Simulation summary

[r2SCAN] tetragonal Sr2RhCu3Ga4 [P-4m2]: single-crystal elastic constant C11 = 113 GPa, single-crystal elastic constant C12 = 42.3 GPa, single-crystal elastic constant C13 = 64.2 GPa, single-crystal elastic constant C33 = 100 GPa, single-crystal elastic constant C44 = 43.9 GPa, single-crystal elastic constant C66 = 19.4 GPa
[r2SCAN] monoclinic Li4Ba3Sn8 [C2/m]: single-crystal elastic constant C46 = -4.1 GPa